Task: estimate the r2SCAN+rVV10 result for three-coordinated Si defect (2 × N, 1 × O neighbors) near the interface of Si(001) with Si4O5N2 (1.9 Å into the amorphous Si4O5N2 from interface 1, total charge 0, reaction: Si• + HF → Si-F + H) (remark: one path at one site in one model; the bonds that change differ from those named; may include a change elsewhere in the stack; not checked against measurements).
Answer: reaction energy referenced to isolated reactants, with the products fully separated -0.90 eV

Q: What does r2SCAN give for a Ge dangling bond back-bonded to three Si atoms near the SiO2/relaxed Si0.75Ge0.25(001) interface (0.5 Å into the Si0.75Ge0.25 from interface 2, total charge 0, reaction: Ge• + H2 → Ge-H + H) (remark: one path at one site in one model; the same calculation in HSE06 missed its lab check)?
A: The reaction energy referenced to isolated reactants, with the products fully separated is 1.35 eV.

Q: What does RPBE give for a Ga dangling bond (backed by three N) near the interface of HfO2 on GaN(0001) (0.7 Å into the GaN from interface 1, the Ga face, (0001), of GaN against HfO2, total charge 0, reaction: Ga• + HF → Ga-F + H) (remark: one path at one site in one model; not checked against measurements)?
A: The reaction energy referenced to isolated reactants, with the products fully separated is 0.58 eV.

Q: What does RPBE give for a Si dangling bond (three O back bonds) near the SiO2/Si(001) interface (model 3) (3.6 Å into the amorphous SiO2 from interface 2, total charge 0, reaction: Si• + HCl → Si-Cl + H) (remark: one path at one site in one model; not checked against measurements)?
A: The reaction energy referenced to isolated reactants, with the products fully separated is -0.04 eV.

Task: estimate the HISS result for Si dangling bond (two Si and one O back bonds) near the interface of HfO2 on Si(001) with a SiO2 interlayer (0.6 Å into the Si from interface 1, the upper (001) face of Si against SiO2, total charge 0, reaction: Si• + H2 → Si-H + H) (remark: one path at one site in one model; the same calculation in HSE06 missed its lab check).
Answer: reaction energy referenced to isolated reactants, with the products fully separated 0.93 eV

Task: estimate the RPBE result for a Si dangling bond (backed by two Si and one Ge, a centre of the Pb family) near the interface of SiO2 layer on Si0.5Ge0.5(001) strained to match silicon in-plane (0.9 Å into the Si0.5Ge0.5 from interface 1, total charge 0, reaction: Si• + HCl → Si-Cl + H) (remark: one path at one site in one model; not checked against measurements).
Answer: reaction energy referenced to isolated reactants, with the products fully separated 1.19 eV

Q: What does HISS give for the As_2O≡Ga• defect near the interface of Al2O3 on cation-ended In0.5Ga0.5As(001) (0.5 Å into the In0.5Ga0.5As from interface 1, the upper cation-terminated (001) face of In0.5Ga0.5As against Al2O3, total charge 0, reaction: Ga• + HCl → Ga-Cl + H) (remark: one path at one site in one model; not checked against measurements)?
A: The reaction energy referenced to isolated reactants, with the products fully separated is 0.50 eV.

Task: estimate the RPBE result for an N dangling bond (backed by three Al) near the interface of Al2O3 on Al0.25Ga0.75N(0001) (1.1 Å into the Al0.25Ga0.75N from interface 2, the N face, (000-1), of Al0.25Ga0.75N against Al2O3, total charge 0, reaction: N• + H2 → N-H + H) (remark: one path at one site in one model; not checked against measurements).
Answer: reaction energy referenced to isolated reactants, with the products fully separated 0.01 eV